Formula & Symmetry & Method & Result \\
\hline
Pd$_8$Al$_2$Sn & C2/m & r2SCAN & Pd 4d PDOS per atom integrated over occupied states 9.4; Pd 4d-band center vs. E$_F$ (occupied states) -3.01 eV; Al 3p PDOS per atom integrated over occupied states 2.0; Al 3p-band center vs. E$_F$ (occupied states) -4.01 eV; Sn 5s PDOS per atom integrated over occupied states 1.3; Sn 5s-band center vs. E$_F$ (occupied states) -8.13 eV \\
KCaSbS$_4$ & P2$_1$/m & r2SCAN+rVV10 & K 3p PDOS per atom integrated over occupied states 6.0; occupied K 3p band center relative to the valence band maximum -12.91 eV; Sb 5s PDOS per atom integrated over occupied states 1.3; occupied Sb 5s band center relative to the valence band maximum -10.63 eV; Sb 5p PDOS per atom integrated over occupied states 2.5; S 3p PDOS per atom integrated over occupied states 4.9 \\